First-principles data

| crystal | case | theory | remark | ⁶⁷Zn Fermi contact coupling constant [MHz] | smallest-magnitude principal component of the zinc-67 hyperfine interaction [MHz] | principal value of A(⁶⁷Zn) with the second-largest magnitude [MHz] | ⁶⁷Zn HFC tensor principal value of greatest magnitude [MHz] |
|---|---|---|---|---|---|---|---|
| amorphous Ga-Zn oxide (Ga:Zn = 1:1) | Zn atom (neighbours O at 1.84, 1.91 and 2.05 Å; nearest metal Zn at 2.87 Å; 2.02 Å from the defect) at an O vacancy (charge +1; the missing O was bonded to 2 Ga and 2 Zn; nearest metals Ga at 1.7 Å, Zn at 2.0 Å, Ga at 2.5 Å, Zn at 2.7 Å and Zn at 2.9 Å) | LAK on r2SCAN geometries | not checked against measurements; a learned potential made the glass; the isotropic part lacks core polarization; this form is never the stable one in HSE06 | 49.7 | 41.4 | 43.7 | 63.9 |
| amorphous mixed oxide of indium, gallium and zinc in the atomic proportions 1:3:6 | Zn atom (neighbours O at 1.94, 1.98, 2.09, 2.18 and 2.27 Å; nearest metal Ga at 2.94 Å; 7.83 Å from the defect) at an O vacancy holding one H (charge 0; as H on metal; the missing O was bonded to 1 Ga and 3 Zn; nearest metals Ga at 1.8 Å, Zn at 1.9 Å, Zn at 2.2 Å, Zn at 2.7 Å and Zn at 3.3 Å) | HSE06 on r2SCAN geometries | not checked against measurements; a learned potential made the glass; the isotropic part lacks core polarization; this form is never the stable one in HSE06 | 7.1 | 6.7 | 6.8 | 7.6 |
| amorphous In-Ga-Zn oxide (In:Ga:Zn = 1:2:1) | Zn atom (neighbours O at 1.94, 1.96, 1.97 and 2.31 Å; H at 1.69 Å; nearest metal Zn at 3.10 Å; 1.69 Å from the defect) at interstitial H (charge 0; as H on metal; nearest metals Zn at 1.7 Å, Zn at 2.6 Å, Ga at 2.9 Å, Ga at 3.2 Å and Zn at 3.3 Å) | HSE06 on r2SCAN geometries | a learned potential made the glass; the structure isn't a minimum in HSE06; the isotropic part lacks core polarization; this form is never the stable one in HSE06 | -6.9 | -13.4 | 16.0 | -23.4 |
| amorphous In-Zn-O with In:Zn = 1:3 | Zn atom (neighbours O at 1.96, 1.96, 2.04 and 2.10 Å; H at 1.73 Å; nearest metal Zn at 2.85 Å; 1.73 Å from the defect) at interstitial H (charge 0; as H on metal; nearest metals Zn at 1.7 Å, Zn at 2.1 Å, Zn at 2.8 Å, Zn at 3.0 Å and Zn at 3.1 Å) | HSE06 on r2SCAN geometries | a learned potential made the glass; the structure isn't a minimum in HSE06; the isotropic part lacks core polarization; this form is never the stable one in HSE06 | -30.5 | -5.8 | -37.9 | -47.7 |
| amorphous Ga-Zn-O with Ga:Zn = 1:5 | Zn atom (neighbours O at 1.82, 1.87 and 2.02 Å; nearest metal Ga at 2.86 Å; 2.08 Å from the defect) at an O vacancy holding one H (charge 0; as H on metal; the missing O was bonded to 1 Ga and 3 Zn; nearest metals Ga at 1.7 Å, Zn at 2.1 Å, Zn at 2.1 Å, Zn at 2.5 Å and Ga at 3.2 Å) | HSE06 on r2SCAN geometries | not checked against measurements; a learned potential made the glass; the isotropic part lacks core polarization; this form is never the stable one in HSE06 | -6.1 | -0.3 | -7.4 | -10.8 |
| InGaZnO₄ quenched into the amorphous state at 3 K ps⁻¹ | Zn atom (neighbours O at 1.92, 1.96, 1.99 and 2.20 Å; H at 1.68 Å; nearest metal Ga at 2.99 Å; 1.68 Å from the defect) at interstitial H (charge 0; as H on metal; nearest metals Zn at 1.7 Å, Ga at 2.1 Å, Ga at 2.6 Å, In at 2.9 Å and In at 3.3 Å) | HSE06 on r2SCAN geometries | a learned potential made the glass; the structure isn't a minimum in HSE06; the isotropic part lacks core polarization; this form is never the stable one in HSE06 | -62.1 | -43.2 | -60.1 | -82.9 |
| amorphous Ga-Zn-O with Ga:Zn = 1:2 | Zn atom (neighbours O at 1.95, 1.96, 2.02 and 2.10 Å; H at 1.86 Å; nearest metal Zn at 2.88 Å; 1.86 Å from the defect) at interstitial H (charge 0; as H on metal; nearest metals Zn at 1.9 Å, Zn at 1.9 Å, Zn at 2.8 Å, Ga at 2.9 Å and Ga at 3.4 Å) | r2SCAN | a learned potential made the glass; the structure isn't a minimum in HSE06; the isotropic part lacks core polarization; this form is never the stable one in HSE06 | -35.9 | -22.0 | -38.6 | -47.1 |
| amorphous Ga-Zn oxide (Ga:Zn = 2:1) | Zn atom (neighbours O at 1.95, 2.02, 2.06 and 2.08 Å; H at 1.74 Å; nearest metal Ga at 2.79 Å; 1.74 Å from the defect) at interstitial H (charge 0; as H on metal; nearest metals Zn at 1.7 Å, Zn at 1.8 Å, Zn at 2.1 Å, Ga at 3.3 Å and Ga at 3.5 Å) | HSE06 on r2SCAN geometries | a learned potential made the glass; the isotropic part lacks core polarization; this form is never the stable one in HSE06 | -77.9 | -65.7 | -73.5 | -94.4 |
| amorphous In-Ga-Zn oxide (In:Ga:Zn = 1:1:2) | Zn atom (neighbours O at 1.84, 1.85 and 2.06 Å; nearest metal In at 2.81 Å; 1.91 Å from the defect) at an O vacancy (charge +1; the missing O was bonded to 3 In and 1 Zn; nearest metals Zn at 1.9 Å, In at 2.1 Å, In at 2.4 Å, In at 2.7 Å and Zn at 3.6 Å) | HSE06 on r2SCAN geometries | not checked against measurements; a learned potential made the glass; it may ionize in a larger cell; the isotropic part lacks core polarization; this form is never the stable one in HSE06 | 35.1 | 26.1 | 33.5 | 45.6 |
| amorphous In-Ga-Zn oxide (In:Ga:Zn = 3:1:2) | Zn atom (neighbours O at 1.88, 1.98 and 2.04 Å; nearest metal In at 2.95 Å; 2.06 Å from the defect) at an O vacancy (charge +1; the missing O was bonded to 1 In, 1 Ga and 2 Zn; nearest metals Ga at 2.0 Å, Zn at 2.1 Å, Zn at 2.3 Å, In at 2.6 Å and Ga at 3.3 Å) | LAK on r2SCAN geometries | not checked against measurements; a learned potential made the glass; the isotropic part lacks core polarization; this form is never the stable one in HSE06 | 169 | 160 | 163 | 184 |
| amorphous In-Zn-O with In:Zn = 5:1 | Zn atom (neighbours O at 1.89, 1.90 and 2.12 Å; nearest metal In at 2.88 Å; 1.79 Å from the defect) at an O vacancy (charge +1; the missing O was bonded to 1 In and 2 Zn; nearest metals Zn at 1.8 Å, In at 2.0 Å, Zn at 2.3 Å, In at 3.1 Å and In at 3.6 Å) | r2SCAN | not checked against measurements; a learned potential made the glass; it may ionize in a larger cell; the isotropic part lacks core polarization; this form is never the stable one in HSE06 | 218 | 206 | 210 | 236 |
| amorphous In-Ga-Zn oxide (In:Ga:Zn = 1:4:1) | Zn atom (neighbours O at 1.88, 1.99, 2.10, 2.12 and 2.39 Å; H at 1.77 Å; nearest metal Ga at 2.70 Å; 1.77 Å from the defect) at an O vacancy holding two H (charge +1; as two H on metals; the missing O was bonded to 3 Ga and 1 Zn; nearest metals Ga at 1.8 Å, Ga at 2.0 Å, Ga at 2.4 Å, Zn at 2.5 Å and Ga at 3.5 Å) | r2SCAN | a learned potential made the glass; the structure isn't a minimum in HSE06; the isotropic part lacks core polarization; this form is never the stable one in HSE06 | -36.7 | -15.1 | -36.5 | -58.4 |